Calculated properties

[MS2] beryllium diphosphide (P4₁2₁2), (001) face, 8.5 Å slab: electron affinity = 4.00 eV
[GGA-PBEsol] MgLiKO₂ (C2/m), neutral O monovacancy (VO) (5-fold site), 30-atom cell, μi = μi(pure element): formation energy = 6.27 eV
[r²SCAN] Ga₂SSe₂ (Cm), (010) face, 11.3 Å slab: ionization potential = 6.21 eV
[r²SCAN] AlCu₄Sr₂Ge₃ (P-4m2), neutral Cu monovacancy (VCu) (site 2 of 3), 30-atom host supercell: density of states within about 0.4 eV of the Fermi level = 0.422 states/eV per atom
[r²SCAN] Hf₄C₃Sb (P6₃/mmc), B on the C site (BC) (site 1 of 2), site fraction 1/18: lattice constant a = 3.353 Å, lattice constant c = 24.54 Å, mean distance from the doped site to its 6 nearest neighbours = 2.354 Å, change in volume per atom = 0.568 %
[GGA-PBEsol] ZnFe (P4/mmm), (110) face, 7.1 Å slab: surface energy = 1.91 J/m²
[GGA-PBEsol] Nb₂Ta₂Hf (R-3m): elastic constant C33 = 260.5 GPa, elastic constant C44 = 49.08 GPa, Poisson's ratio (Hill average) = 0.360, longitudinal speed of sound in a polycrystal = 4.284 km/s, transverse speed of sound in a polycrystal = 2.003 km/s, elastic Debye temperature = 255.2 K
[r2SCAN+SOC] CaY2HfAs4 (P2/m), Bi substituting for Ca, 1 in 4 (remark: doubtful: it includes the strain energy of another functional's geometry): substitution energy = 3.63 eV
[GGA-PBEsol] Co₃FeMg₂ (R-3m), neutral Fe monovacancy (VFe), 24-atom host supercell: density of states within about 0.4 eV of the Fermi level = 1.080 states/eV per atom, spin polarisation near the Fermi level = -44.60 %, net spin moment of the cell = 21.91 μB, largest spin moment on one atom = 2.307 μB
[optB88-vdW] PdHF₆ (C2/m): density of states within about 0.4 eV of the Fermi level = 0.683 states/eV per atom
[HSE] Hf₄Sb₂AsP (P-3m1), (11-20) face, 3.8 Å slab (remark: doubtful: it includes the strain energy of another functional's geometry): surface energy = 1.07 J/m²
[HSE] Zr2Ti6Si7Ge (Cm), neutral Si vacancy (site 3 of 5), 32-atom cell, from the pure elements (remark: doubtful: it includes the strain energy of another functional's geometry): formation energy = 2.99 eV